According to r²SCAN+D3(BJ), SrBiSe2F (P4/nmm) has a mh* (harmonic average over directions) of 0.197 mₑ.

According to mBEEF, the (11-20) Al4CdSb4S surface (No. 160) (8.7 Å slab) has a conduction band minimum below the vacuum level of 4.06 eV.